Crystal, Space group, System, Method, Remark, Result
rhombohedral ordered InP0.5Sb0.5, R3m, "uniaxial ε_[1-100] = +2.4%, ε_⊥ = 0", SevenNet-l3i5 (machine-learned potential), -, strain energy E_s 3.819 meV/atom; σ_uniaxial (tensile > 0) 1.597 GPa
trigonal Si3Ge2Sn, P3m1, +0.5% isotropic strain within the (0001) plane, PET-MAD-S 1.6 (machine-learned potential), -, "strain energy E_s 0.537 meV/atom; average in-plane normal stress (+ tensile, − compressive) 0.732 GPa"
trigonal K2PdC2, P-3m1, uniaxial strain ε = +2.4% along [0001], GGA-PBE, -, strain energy E_s 9.083 meV/atom; σ_uniaxial (tensile > 0) 5.074 GPa
monoclinic ordered Ge0.75Si1.25C, Pm, +2.4% isotropic strain within the (100) plane, MACE-MPA-0 (machine-learned potential), doubtful: it relaxed to a cell whose proportions differ from the given one's by over 8%, "strain energy E_s 5.671 meV/atom; average in-plane normal stress (+ tensile, − compressive) 2.784 GPa"
AuSi2N3, Cmc21, "+2.4% biaxial strain in the (100) plane, other dimensions held", PET-OMat-S+D3(BJ) (machine-learned potential), -, "strain energy E_s 16.88 meV/atom; average in-plane normal stress (+ tensile, − compressive) 9.781 GPa"
monoclinic CaTiSiO5, C2/c, +1.5% isotropic strain within the (100) plane, SevenNet-0 (machine-learned potential), -, "strain energy E_s 4.844 meV/atom; average in-plane normal stress (+ tensile, − compressive) 4.259 GPa"
Hf2Zr2Si3Ge, Pm, "+2.4% biaxial strain in the (001) plane, other dimensions held", PET-MAD-S 1.6 (machine-learned potential), -, "strain energy E_s 19.09 meV/atom; average in-plane normal stress (+ tensile, − compressive) 6.856 GPa"
orthorhombic MnFe2Co2, Fmmm, -3% isotropic strain within the (001) plane, MEAM (force field), -, "strain energy E_s 24.69 meV/atom; average in-plane normal stress (+ tensile, − compressive) -12.09 GPa"